DFT results

- unsupported (011) nanosheet comprising 5 cationic layers of m-Hf<sub>0.5</sub>Zr<sub>0.5</sub>O<sub>2</sub> (P21/c), Hf and Zr in alternate planes, bare: r2SCAN+rVV10 (remark: not checked against measurements) mean bond length of O bound to 2 cations (at the face with the lower vacuum level) 1.98 Å, mean Bader charge of O bound to 2 cations (at the face with the lower vacuum level) -1.21 e, mean bond length of O bound to 3 cations (at the face with the lower vacuum level) 2.13 Å, mean Bader charge of O bound to 3 cations (at the face with the lower vacuum level) -1.32 e
- a free-standing (001) film of 2 cation layers cut from polar orthorhombic (Pca21) HfO2, polar axis c, in-plane lattice relaxed, with areas as cut, bare, faces named by its polarization as cut: r2SCAN+rVV10 (remark: not checked against measurements; the film left that phase as it relaxed, and what it became depends on the search) mean bond length of O bound to 2 cations (at the polarization's positive face) 1.95 Å, mean Bader charge of O bound to 2 cations (at the polarization's positive face) -1.22 e, mean bond length of O bound to 4 cations (at the polarization's positive face) 2.21 Å, mean Bader charge of O bound to 4 cations (at the polarization's positive face) -1.37 e
- unsupported (001) nanosheet comprising 6 cationic layers of m-ZrO<sub>2</sub> (P21/c), 2×1 cell, bare: r2SCAN+rVV10 (remark: not checked against measurements) mean bond length of O bound to 2 cations (at the surface) 1.97 Å, mean Bader charge of O bound to 2 cations (at the surface) -1.23 e, mean bond length of O bound to 3 cations (at the surface) 2.13 Å, mean Bader charge of O bound to 3 cations (at the surface) -1.34 e, mean bond length of O bound to 4 cations (at the surface) 2.24 Å, mean Bader charge of O bound to 4 cations (at the surface) -1.38 e